Calculated properties

With r2SCAN with HSE06 band edges, we obtain for F_O in Li2Mg2P3O9N (P213) (crystallographic site 12b, atomic coordinates (0.01, 0.89, 0.21)) a (+/-) defect level above the top of the valence band of 4.25 eV and a (+/-) defect level below the bottom of the conduction band of 3.21 eV.